We ran harmonic transition-state theory on optB88-vdW//rev-vdW-DF2 on the reaction CH3I* → CH3* + I* on Al-terminated Ni2Al3(10-11) (remark: the same calculation in rev-vdW-DF2 missed its lab check on barriers) and found that its log10 of the forward rate constant in s⁻¹ (200 °C) is 9.9, its log10 of the forward rate constant in s⁻¹ (300 °C) is 10.4, its log10 of the forward rate constant in s⁻¹ (400 °C) is 10.8, its log10 of the backward rate constant in s⁻¹ (300 °C, per site at unit coverages) is -10.7 and its log10 of the reaction probability per collision from the gas (300 °C) is 0.0.
We ran optB88-vdW//rev-vdW-DF2 on the CHC(CF<sub>3</sub>)(O)O* fragmentation step giving CF<sub>3</sub>C(O)O* + CH* on an Ir(100) slab (remark: the same calculation in rev-vdW-DF2 missed its lab check) and found that its activation barrier from the adsorbed reactant is 0.57 eV.
We ran r2SCAN-D4//ωB97X-D3(BJ) on the homogeneous gas reaction in which TaH<sub>3</sub>Cl<sub>2</sub> and BH<sub>3</sub> swap ligands to yield TaH<sub>4</sub>Cl and BH<sub>2</sub>Cl (remark: not checked against measurements) and found that its reaction enthalpy at 298 K is 112.4 kJ/mol.
We ran r2SCAN+rVV10 on interstitial C in rock-salt PbSe (space group Fm-3m) and found that its distance from the C atom to its nearest neighbour, Se (charge +4) is 2.02 Å, its distance from the C atom to its nearest neighbour, Se (charge +2) is 1.99 Å and its distance from the C atom to its nearest neighbour, Se (charge -1) is 1.88 Å.
We ran rev-vdW-DF2 on the elementary step cyclo[CH(SiCl)CHCHCHCH]_ads → Cp_ads + SiCl_ads at the silicon-terminated Mo<sub>5</sub>Si<sub>3</sub>(110) surface (remark: this method missed its lab check) and found that its activation barrier from the adsorbed reactant is 0.78 eV.
When interstitial As in zinc-blende BP (space group F-43m) (charge +1) is calculated with PBEsol (remark: from a small supercell, whose images affect the defect strongly), the on-site force constant of As (softest direction) is 10.4 eV/Å², the on-site force constant of As (intermediate direction) is 14.1 eV/Å² and the on-site force constant of As (stiffest direction) is 32.5 eV/Å².
We ran transition-state theory on HSE06-D3(BJ)//r2SCAN+rVV10 with a CCSD(T) cluster correction on the reaction Si-H* + Ge2H6 → Si-GeH3* + GeH4 (ligand exchange on a hydrogen-ended surface; GeH3 = germyl) on Si(100)-(2×1), with one H on each dimer atom (1.18 nm² cell) (remark: not checked against measurements) and found that its log10 of the rate constant of crossing the barrier in s⁻¹ (from the adsorbed state, 300 °C) is -10.7 and its log10 of the rate constant of crossing the barrier in s⁻¹ (from the adsorbed state, 400 °C) is -7.2.
When atomic H adsorbed on Ni-terminated δ-Ni<sub>2</sub>Si(100) (axes b < a < c) precovered with 9.6 SiCl per nm² (1.05 nm² surface supercell) is calculated with r2SCAN+rVV10//rev-vdW-DF2 (remark: the same calculation in rev-vdW-DF2 missed its lab check on clean surfaces; an adsorbed state may be short-lived), the formation energy (against H2(g)) is 0.29 eV and the change in adsorption energy from the clean surface (positive if weaker) is 0.63 eV.